Simulation summary

isolated slab with 6 metal-atom layers built from bulk ferroelectric Pca21 Hf0.5Zr0.5O2 in the (001) orientation, polar axis along c, alternating Hf/Zr layers, uptake of 3 H2O per 26 Å² on each face, face polarity labels taken from the as-cut slab
functional: r2SCAN+rVV10
remark: not checked against measurements; the film left that phase as it relaxed, and what it became depends on the search
⟨M–O⟩ bond length of 4-coordinated O at the negative polar (P⁻) termination: 2.23 Å
mean Bader charge on O atoms coordinated to 4 cations on the negatively poled surface: -1.33 e
mean bond distance to the cations for 2-coordinate OH on the negatively polarised face: 2.21 Å
average QTAIM charge of OH with 2 cation neighbors at the surface with negative polarization charge: -0.68 e
mean Bader charge of H2O bound to no cations (at the polarization's negative face): -0.01 e

vacuum-separated ZrO2 (001) slab containing 6 cation layers and constructed from the monoclinic structure (space group P21/c), Cl substituted for O at 2 Cl per O, 1 O replaced per 27 Å² on each face
functional: r2SCAN+rVV10
remark: not checked against measurements
avg. bond length of surface O (CN = 4): 2.20 Å
mean Bader charge of 4-coordinate oxygen at the surface: -1.34 e

isolated slab with 5 metal-atom layers built from bulk ferroelectric Pca21 HfO2 in the (111) orientation, P ∥ c, Cl⁻(ads) on the P+ face and H⁺(ads) on the P− face, 1 of each per 45 Å² cell
functional: r2SCAN+rVV10
remark: not checked against measurements
mean bond length of oxygen with 4 cation neighbours on the positively polarised face: 2.17 Å
mean Bader charge of 4-coordinate oxygen at the positively polarised face: -1.34 e

a free-standing (001) film of 6 cation layers cut from β (C2/m) Ga2O3, indexed on a 12.2 × 3.0 × 5.8 Å cell, 2×1 cell, with 1 × (O replaced by 2 Cl) on each face per 37 Å² cell
functional: r2SCAN+rVV10
remark: not checked against measurements
avg. bond length of surface O (CN = 4): 2.01 Å
mean Bader charge of 4-coordinate oxygen at the surface: -1.31 e

free-standing rock-salt (Fm-3m) ZnO(110) slab with 10 cation layers, clean slab
functional: r2SCAN+rVV10
remark: not checked against measurements
avg. bond length of surface O (CN = 4): 2.08 Å
mean Bader charge of 4-coordinate oxygen at the surface: -1.23 e

a free-standing (11-20) film of 6 cation layers cut from α (corundum, R-3c) Al2O3, indexed on a 4.8 × 4.8 × 13.0 Å cell, with 2 HCl taken up on each face per 36 Å² cell
functional: r2SCAN+rVV10
remark: not checked against measurements
avg. bond length of surface O (CN = 4): 1.93 Å
mean Bader charge of 4-coordinate oxygen at the surface: -1.68 e
avg. M–OH bond length (surface OH, bound to 2 cations): 1.80 Å
mean net Bader charge of OH bridging 2 cations at the surface: -0.84 e
avg. M–OH bond length (surface OH, bound to 3 cations): 1.94 Å
mean net Bader charge of OH bridging 3 cations at the surface: -0.88 e

a free-standing (110) film of 10 cation layers cut from rock salt (Fm-3m) MgO, in-plane lattice relaxed, with areas as cut, bare
functional: r2SCAN+rVV10
remark: not checked against measurements
avg. bond length of surface O (CN = 4): 2.04 Å
mean Bader charge of 4-coordinate oxygen at the surface: -1.64 e